Simulation summary

| formula | symmetry | system | theory | remark | result |
|---|---|---|---|---|---|
| HfTe | #129 | - | r²SCAN+SOC | - | density of states within about 0.4 eV of the Fermi energy 0.574 states/eV per atom |
| Cu2Sb3 | R-3c | - | OFR2 | doubtful: it includes the strain energy of another functional's geometry | formation energy per atom 0.08 eV/atom |
| TlHBr2 | #140 | (100) slab, 14.7 Å thick layer | LDA | - | electron affinity (EA) 3.70 eV |
| IrPt2Zn | Cmmm | - | PBEsol | - | density of states within about 0.4 eV of the Fermi energy 0.711 states/eV per atom |
| Co4Rh3 | #166 | (11-20) slab, 3.9 Å thick layer | GAM | - | magnetic moment per atom 1.63 Bohr magnetons per atom |
| InGa2Al4P7 | Imm2 | neutral In-on-P antisite (site 7 of 7), 28-atom cell | r2SCAN | - | average nearest-neighbor outward relaxation at the defect site 0.188 Å; max. displacement of host atoms 0.234 Å |
| NbS (niobium monosulfide) | #156 | Re incorporated on the Nb sublattice, 1 of 18 replaced | r2SCAN | - | density of states within about 0.4 eV of the Fermi energy 0.573 states/eV per atom |
| ZrCl (zirconium monochloride) | - | neutral missing Zr atom in a sheet, 36 atoms per supercell | PBEsol | doubtful | work function φ 4.49 eV |
| GaSc3O | #194 | (10-10) slab, 5.3 Å thick layer | HSEsol | - | theoretical energy band gap 0.00 eV |
| Li2HgHF6 | C2/m | - | HSE06 | - | density of states within about 0.2 eV of the Fermi energy 0.267 states/eV per atom |
| Ga2InBaGe | #5 | Sn incorporated on the Ge sublattice, 1 of 5 replaced | PBEsol | - | density of states within about 0.4 eV of the Fermi energy 0.367 states/eV per atom |
| InTlCu2S4 | #82 | Sn incorporated on the Tl sublattice, 1 of 4 replaced | r²SCAN50 | doubtful: a missing or small moment may come from starting with too little spin, or none | total magnetic moment per cell 0.000 Bohr magnetons; largest local magnetic moment (spin contribution) 0.000 Bohr magnetons |
| NiTi3Ge2Si2 | #6 | vanadium incorporated on the Ti sublattice (6-fold site), 1 of 12 replaced | PET-MAD-S 1.6 (machine-learned potential) | - | substitutional energy 0.59 eV |
| SrHI (strontium hydride iodide) | #129 | atomically thin sheet, 1 layer thick | LDA | - | ionization energy 6.66 eV |
| BaAuIn3 | Fmm2 | - | r2SCAN | - | density of states within about 0.4 eV of the Fermi energy 0.407 states/eV per atom |
| Y6GaAs2Se3 | C2/m | neutral C interstitial, 36-atom cell | HSE06 | - | density of states within about 0.4 eV of the Fermi energy 0.205 states/eV per atom |
| Al3CuNi4 | #123 | (110) slab, 8.1 Å thick layer | PET-OMat-S (machine-learned potential) | - | surface formation energy 1.61 J m-2 |
| ordered Sn0.8Ge0.2Se | #79 | Pb incorporated on the Ge sublattice, 1 of 4 replaced | LDA | doubtful: it includes the strain energy of another functional's geometry | substitutional energy -0.60 eV |
| NbTa2Sc3C6 | #12 | (010) slab, 9.5 Å thick layer | HSE06 | doubtful: it includes the strain energy of another functional's geometry | surface formation energy 3.24 J m-2 |
| AlB2-type HfB2 | P6/mmm | Cr substituting for Hf, 1 in 8 | LDA | doubtful | substitutional energy 3.18 eV |
| Bi2FeF8 | #12 | (010) slab, 11.0 Å thick layer | HISS | - | ionization energy 6.89 eV |
| CuAu4Sr2Si3 | #115 | Ag incorporated on the Au sublattice (site 2 of 3), 1 of 12 replaced | PET-OMat-S (machine-learned potential) | - | substitutional energy 0.47 eV |
| SnCu2SSe2 | #36 | (110) slab, 11.8 Å thick layer | optPBE-vdW | - | electron affinity (EA) 4.96 eV |
| MgB2S4 | #87 | - | PBEsol+D3(BJ) | - | directional harmonic mean hole mass ⟨1/m_h*⟩⁻¹ 0.653 m₀ |
| 2H-tungsten disulfide | - | atomically thin sheet, 3-layer stack | r²SCAN+D3(BJ) | doubtful | CBM effective mass 0.58 m₀ |
| Ti3S | #63 | (110) slab, 9.4 Å thick layer | r2SCAN | - | average distance from each atom to its closest neighbor 2.450 Å; separation of the film's two opposite outermost atomic planes 8.360 Å; smallest interatomic separation 2.368 Å |
| Cu2RhMg3 | #164 | (10-10) slab, 15.2 Å thick layer | HSE06 | doubtful: it includes the strain energy of another functional's geometry | surface formation energy 1.21 J m-2 |
| Na6OTe2 | #164 | - | HSE06 | - | average volume per atom 23.3 Å³/atom |
| Al3Ru4B2 | #123 | - | r2SCAN | - | lattice parameter a 8.483 Å; lattice parameter c 2.929 Å |
| Zn5MgS3Te3 | #156 | - | HSE06 | - | theoretical largest gap near E_F 1.433 eV; theoretical electronic gap between occupied and empty levels 1.433 eV |
| Zn3Se2Te | #9 | - | N12 | - | theoretical largest gap near E_F 1.268 eV; theoretical electronic gap between occupied and empty levels 1.268 eV |
| Cu4Sc3Y | #123 | neutral missing Sc atom (site 3 of 3), 32 atoms per supercell | PBEsol | - | density of states within about 0.4 eV of the Fermi energy 0.822 states/eV per atom |